## amorphous SiO2 with 4.1 OH per nm², reaction O-H* + Ru(EtCp)2 → O-Ru(EtCp)* + EtCpH (Ru(EtCp)2 = bis(ethylcyclopentadienyl)ruthenium) at a full inhibitor layer of hexamethyldisilazane (bound by SiMe3(NHSiMe3) + H* → SiC3H9* + SiC3H11N; 2.8 per nm²), less one molecule per cell,, 1.45 nm² cell, gas at 10 Pa
transition-state theory on HSE06-D3(BJ)//r2SCAN+rVV10 results
remark: not checked against measurements; one patch of a glass that a learned potential made; the slab has a lower form; with estimated vibrations
common logarithm of k_des in s⁻¹ for the volatile product at 250 °C: 11.7